At the r2SCAN level, a nearest-neighbor Sn_{Ga}–Ca_{Ga} pair in wurtzite GaN [P6_3mc, #186] (charge 0, atom: Ca with 4 N at 2.21 to 2.26 Å, part of the defect) shows a Bader charge of Ca (ground state) of 1.43 e.
At the r2SCAN level, an additional calcium atom in the amorphous LaAlO3 matrix (total charge +2, sample mean over the set of cells) (remark: a learned potential made the glass) shows a Bader charge of Ca (at the transition state of migration) of 1.51 e, a net spin moment (at the transition state of migration) of 0.0 μB, a distance from Ca to its nearest atom (at the transition state of migration) of 2.11 Å and a strain energy of the glass (at the transition state of migration) of 3.91 eV.
According to r2SCAN, a Ca_{Al} center in NiAl [Pm-3m, #221] has a Bader charge of Ca of 1.14 e, a magnetic moment of Ca of 0 μB, a relaxation volume of 12.2 Å³, a shortest Ca-Ni distance of 2.62 Å and a shortest Ca-Al distance of 2.92 Å.
According to r2SCAN, a nearest-neighbor Y_{Al}–Ca_{Al} pair in α-Al2O3 (charge -1, atom: Ca with 6 O at 2.06 to 2.34 Å, part of the defect) has a Bader charge of Ca (ground state) of 1.49 e.
At the r2SCAN level, a Ca_{Ta} center in Ta [Im-3m, #229] shows a Bader charge of Ca of 1.11 e, a magnetic moment of Ca of 0 μB, a relaxation volume of 8.9 Å³ and a shortest Ca-Ta distance of 2.99 Å.
At the r2SCAN level, an extra Ca atom in amorphous In2O3 (charge +2, mean over cells) (remark: a learned potential made the glass) shows a Bader charge of Ca (at the transition state of migration) of 1.53 e, a net spin moment (at the transition state of migration) of 0.0 μB, a distance from Ca to its nearest atom (at the transition state of migration) of 2.15 Å and a strain energy of the glass (at the transition state of migration) of 4.60 eV.
At the r2SCAN level, Na on Ca's site next to a vacancy of F in CaF2 [Fm-3m] (charge 0, atom: Ca with 7 F at 2.27 to 2.33 Å, 2.5 Å from the defect) shows a Bader charge of Ca (ground state) of 1.68 e and a change in the Bader charge of Ca (from the perfect crystal) of -0.01 e.